We ran RPBE//r2SCAN+rVV10 on initially bare wurtzite ZnO(10-10), after adsorbing 1.5 HCl per nm² (1.34 nm² cell) and found that its shift of the vacuum level from the unmodified surface, relative to the potential deep in the slab is 0.84 eV.

We ran r²SCAN on diffusion of the Ga_Nb-v_Nb complex in body-centered cubic columbium (path: the lowest for long-range travel) (remark: an unconfirmed saddle; the same calculation in PBEsol missed its lab check) and found that its ΔV_m (> 0 if the migration barrier rises under compression) is 1.8 Å^3, its minimum ∂E_m/∂ε_biax over orientations, (110) plane, tensile strain positive is -52 meV/%, its rate of change of the diffusion barrier with equibiaxial tensile strain in the (110) plane, highest value over orientations is 34 meV/% and its strain derivative of the migration barrier for uniaxial stress along [100] (tensile strain positive) is -6 meV/%.

We ran GGA-PBEsol on La/Nb co-substituted Pca2₁ ZrO2 (La on 12.5% of cation sites, Nb on 12.5% of cation sites) (zero stress, one Zr24La4Nb4O64 SQS supercell, coherent switching path through the t-phase) (remark: the same calculation in r2SCAN+rVV10 missed its lab check; the polar phase is strongly distorted; real films switch at far lower fields) and found that its intrinsic E_c from the steepest slope of the path (forward) is 5.3 MV/cm and its intrinsic switching field from the maximum slope of the energy path, backward is 5.8 MV/cm.

We ran rev-vdW-DF2 on the reaction Ta((CH3)3CN)N* → TaN* + (CH3)3CN* on N-terminated ε-TaN(10-11) (remark: this method missed its lab check; no saddle, and the path may rise further) and found that its maximum energy along the proposed reaction path, relative to the adsorbed reactant is 1.17 eV.